First-principles data

r2SCAN gives Zr₅C₄N (R3̄m, No. 166) a net magnetic moment μ of 0.0 μB per atom.